Computed values

## gallium monoarsenide (GaAs), v_{Ga}-B_{Ga} pair, charge -1, spin 1, about Cs symmetry, nucleus: As with 3 Ga at 2.44 to 2.46 Å, 3.78 Å from the atom with the most spin, mean of 2 alike
DD-PBE0 on HSE06 geometries results
remark: the isotropic part lacks core polarization
isotropic ⁷⁵As hyperfine coupling a: 182 MHz
axial ⁷⁵As hyperfine coupling b (A∥ = a + 2b): 49.6 MHz